DFT results

harmonic transition-state theory on RPBE//rev-vdW-DF2 gives the surface reaction cyclo[CH(SiI3)CHCHCHCH](ads) → Cp(ads) + SiI3(ads) on Si-terminated HfSi(210) (b < c < a setting) (remark: it probably has a faster way to split; further bonds break past the saddle) a log₁₀ of the forward rate constant kf (s⁻¹) at 200 °C of 7.2, a log₁₀ of the forward rate constant kf (s⁻¹) at 300 °C of 8.3, a log₁₀ of the forward rate constant kf (s⁻¹) at 400 °C of 9.1 and a reactive sticking coefficient at 300 °C (log10) of -5.5.